Computed values

| compound | symmetry | system | theory | remark | result |
|---|---|---|---|---|---|
| the reaction Rh(acac)(cod)* → Rh(cyclo[CH2CH2CHCHCH2CHCHCH])(acac)* + H* on Rh(211) | - | acac: acetylacetonate, cod: 1,5-cyclooctadiene | rev-vdW-DF2 | this method puts whole depositions too far uphill; an adsorbate's ring lies on the surface, and has nearly left its metal | energy of reaction with all species adsorbed separately -0.77 eV |
| wurtzite gallium nitride | P6$_3$mc | Fe$_{\mathrm{Ga}}$-Li$_{\mathrm{Ga}}$, charge -1, spin 3, about Cs symmetry, nucleus: Fe with 4 N at 1.88 to 2.00 Å, part of the defect and with the most spin | r²SCAN on HSE06 geometries | transition-metal guests' couplings missed their lab check; a state with opposed spins is lower; not HSE06's ground state; the orbital term is left out, and may be large | isotropic component of the ⁵⁷Fe A tensor -8.41 MHz; anisotropic ⁵⁷Fe hyperfine coupling constant b (A∥ = a + 2b) -0.15 MHz |
| gaseous GeH2(PMe3) | - | name: dihydrido(trimethylphosphine)germanium | G0W0@ωB97X-D3(BJ)//ωB97X-D3(BJ) | - | E$_B$ of occupied level 1 (numbered from the HOMO, degenerate levels grouped) 7.6 eV; E$_B$ of occupied level 2 (numbered from the HOMO, degenerate levels grouped) 9.9 eV; E$_B$ of occupied level 3 (numbered from the HOMO, degenerate levels grouped) 10.2 eV; E$_B$ of occupied level 4 (numbered from the HOMO, degenerate levels grouped) 12.7 eV; E$_B$ of occupied level 5 (numbered from the HOMO, degenerate levels grouped) 14.4 eV; E$_B$ of occupied level 6 (numbered from the HOMO, degenerate levels grouped) 14.9 eV |
| transition state for gas-phase ligand exchange between CuCl and GeH$_4$ to give CuH and GeH$_3$Cl | - | singlet-state reaction | ωB97X-D3(BJ) | - | imaginary frequency magnitude 148 cm^-1; length of the additional Cu-Ge bond between the two reactants 2.37 Å; Mayer bond order of the extra copper–germanium bond connecting the two reactant fragments 0.55; Σq_Hirshfeld (atoms of reactant 1) 0.05 e |